DFT results

We ran SOGGA on rhombohedral CaLa2Ir (R3m) (at 2 GPa) and found that its density of states N(E) averaged over approximately EF ± 0.2 eV is 1.076 states/eV per atom and its mean carrier speed at the Fermi energy is 2.865 10⁵ m/s. When cubic Rb3BiSe4 (I-43m) is calculated with LDA, the computed band gap is 0.6 eV. We ran PBEsol on orthorhombic Ag3PS4 (Pmn2_1) (-1% biaxial strain in the (100) plane) (remark: without LO-TO splitting) and found that its highest-frequency Γ mode without LO–TO splitting is 524 cm⁻¹. When cubic NiGe2 (Fm-3m) is calculated with r2SCAN (remark: doubtful), the density of states N(E) averaged over approximately EF ± 0.4 eV is 0.306 states/eV per atom. When CdZn6S7 (R3m) is calculated with PBEsol, the V/N is 20 Å³/atom. We ran PBEsol on MnBeZn2O4 (I-42m) (-2.4% uniaxial strain along [110]) (remark: without LO-TO splitting) and found that its highest-frequency Γ mode without LO–TO splitting is 672 cm⁻¹. When Sc3GaAl2N6 (P-3m1) is calculated with r2SCAN, the computed smallest direct gap is 2.373 eV. We ran PET-MAD-S 1.6 (machine-learned potential) on tetragonal Zr2InAl (P4/mmm) (+0.5% biaxial strain in the (100) plane) and found that its wavenumber of the lowest-lying optical phonon at the Brillouin zone centre (negative if imaginary) is 97.71 cm⁻¹. When monoclinic Cs2ThSnS4 (P2/m) is calculated with HISS+SOC (remark: doubtful), the hole effective mass (harmonic mean over directions) is 0.438 m0. When orthorhombic Ti3B4 (Immm) is calculated with PBEsol, the λe-ph is 0.206 and the electron mean free path at 300 K is 12.14 nm. When hexagonal SrPdO3 (P6_322) is calculated with LDA (remark: doubtful), the me* is 2.10 m0. When ZrNiGe half-Heusler (+3% biaxial strain in the (001) plane, other dimensions held) is calculated with DD-RSH-CAM, the computed band gap is 0.3 eV. When triclinic BiSbO4 (P1) is calculated with PBEsol, the computed band gap is 1.3 eV. We ran HISS on WMoSi2C4 (P3m1) (+2% uniaxial strain along [0001]) and found that its computed band gap is 0.0 eV. When cubic ZrTiMoCu (F-43m) is calculated with PBEsol, the elastic modulus C44 is 68.99 GPa, the directionally averaged bare plasma frequency is 4.602 eV, the direction-averaged resistivity scaling figure of merit (ρ0λ) is 9.705 10⁻¹⁶ Ω m², the Poisson's ratio (Hill) is 0.338, the polycrystalline P-wave velocity is 5.487 km s⁻¹ and the transverse elastic wave velocity in the polycrystal is 2.712 km s⁻¹. When BaSrTe2O8 (R-3) is calculated with HSE06, the elastic modulus C33 is 35.94 GPa, the elastic modulus C44 is 24.97 GPa, the Poisson's ratio (Hill) is 0.353, the polycrystalline P-wave velocity is 3.255 km s⁻¹, the transverse elastic wave velocity in the polycrystal is 1.550 km s⁻¹ and the Debye characteristic temperature from elastic data is 200.1 K. We ran MN12-SX on zinc-blende HgTe (-4.5% biaxial strain in the (001) plane) and found that its computed band gap is 0.0 eV. As measured, unstrained HgTe (zincblende, F-43m) has a band gap of 0.0 eV (298 K, zero-gap, direct). We ran PET-MAD-S 1.6 (machine-learned potential) on trigonal NaHf2N3 (P-3m1) (+1% biaxial strain in the (0001) plane) and found that its V/N is 13 Å³/atom. We ran AM05 on beta1-Cu3Al (Fm-3m) (+2% uniaxial strain along [001]) and found that its wavenumber of the lowest-lying optical phonon at the Brillouin zone centre (negative if imaginary) is 161.6 cm⁻¹. We ran HSE06 on tetragonal Ti3NbV2Bi2 (I4mm) and found that its density of states N(E) averaged over approximately EF ± 0.4 eV is 0.602 states/eV per atom, its highest phonon frequency at q = 0 for the cell used in the calculation is 268.7 cm⁻¹ and its mixing energy relative to Ti2VBi and Nb2VBi in the P4/mmm structure is -9.417 meV atom⁻¹. We ran PBEsol on monoclinic WP2 (C2/m) (+3% uniaxial strain along [100]) and found that its density of states N(E) averaged over approximately EF ± 0.2 eV is 0.309 states/eV per atom, its E_strain is 15.37 meV atom⁻¹ and its longitudinal stress in uniaxial tension (+) or compression (−) is 10.97 GPa. We ran SCAN on Ta3AlC2 MAX phase (at 4 GPa) and found that its density of states N(E) averaged over approximately EF ± 0.4 eV is 0.167 states/eV per atom. We ran r2SCAN on RbCdYBrCl5 (P1) and found that its ΔHf is -2.1 eV/atom. When Ba2HgGe (Fm-3m) is calculated with PBEsol, the ΔHf is -0.6 eV/atom. We ran PET-OMat-S (machine-learned potential) on cubic Ru7Pd (Im-3m) (remark: without LO-TO splitting) and found that its highest-frequency Γ mode without LO–TO splitting is 221 cm⁻¹. We ran r2SCAN on orthorhombic CsNO3 (Pmmn) (+2% biaxial strain in the (100) plane, other dimensions held) and found that its static dielectric constant is 6. Experiment gives unstrained CsNO3 (phase not stated) a static permittivity of 8.3 (single crystal, along c, 298 K, at 500 kHz). When tetragonal W2IrCo (I4/mmm) is calculated with PBEsol+DMFT, the largest screened d-shell local moment in the paramagnetic phase is 0.099 μB, the highest instantaneous on-site magnetic moment of the d electrons is 1.453 μB and the quasiparticle mass enhancement factor m*/mb is 1.128. When orthorhombic Zr3Sb (Pmmn) is calculated with TM (remark: doubtful: it includes the strain energy of another functional's geometry), the ΔHf is -0.5 eV/atom. We ran PBEsol on trigonal La4Lu2O9 (P-3m1) and found that its ΔHf is -3.4 eV/atom. When Ti4MoAl3 (P4/mmm) is calculated with PBEsol, the computed band gap is 0.0 eV. We ran HSE03+SOC on Ti6VMoC4 (R3m) and found that its V/N is 13 Å³/atom. When B2 RhAl (Pm-3m) (+2% biaxial strain in the (111) plane, other dimensions held) is calculated with HSE06, the wavenumber of the lowest-lying optical phonon at the Brillouin zone centre (negative if imaginary) is 248.5 cm⁻¹.